First-principles data

When a neutral Pb monovacancy in PbPd₂Sc₂ (space group P4/mbm) (30-atom cell, from the pure elements) is calculated with PBEsol, the ΔEf is 2.26 eV.
When a neutral Mg monovacancy in ScY₂MgC (space group P4/mmm) (40-atom cell, from the pure elements) is calculated with r2SCAN, the ΔEf is 1.48 eV.
We ran LDA on a neutral Ni monovacancy (12-fold site) in In₂Ni₆C (space group P4/mmm) (36-atom cell, from the pure elements) (remark: doubtful: it includes the strain energy of another functional's geometry) and found that its ΔEf is 0.90 eV.
When a neutral Se self-interstitial in HfPbK₂Se₄ (space group P2/m) (32-atom cell, from the pure elements) is calculated with r2SCAN, the ΔEf is 0.77 eV.
We ran HSE06 on neutral interstitial O in In₆P₄AsSb (space group C2) (36-atom cell, from the pure elements) (remark: doubtful: it includes the strain energy of another functional's geometry) and found that its ΔEf is -1.30 eV.
We ran SevenNet-l3i5 (machine-learned potential) on a neutral Li monovacancy (12-fold site) in Li₁₀N₃Br (space group P6̄m2) (28-atom cell, from the pure elements) and found that its ΔEf is 2.14 eV.
We ran SevenNet-0 (machine-learned potential) on a neutral Se monovacancy (site 1 of 7) in Cd₈SSe₇ (space group P3m1) (48-atom cell, from the pure elements) and found that its ΔEf is 2.73 eV.
We ran SevenNet-l3i5 (machine-learned potential) on a neutral Br monovacancy in PtTl₂Cl₅Br (space group I4mm) (36-atom cell, from the pure elements) and found that its ΔEf is 0.99 eV.
When a neutral Hf-on-Zr antisite in Ca2HfZrSb4 (space group P2/m) (32-atom cell, from the pure elements) is calculated with AM05 (remark: doubtful: it includes the strain energy of another functional's geometry), the ΔEf is 0.33 eV.
We ran PET-OMat-S (machine-learned potential) on a neutral U-on-Au antisite in UAuCu4 (space group F-43m) (24-atom cell, from the pure elements) (remark: not the ground state) and found that its ΔEf is 1.36 eV.
We ran PET-OMat-S+D3(BJ) (machine-learned potential) on a neutral Al-on-As antisite defect in zinc blende AlAs (54-atom cell, Al-rich) and found that its ΔEf is 2.89 eV.
We ran PBEsol on a neutral Mg monovacancy in Co₉Mg₂Ca (space group R3̄m) (36-atom cell, from the pure elements) and found that its ΔEf is 2.82 eV.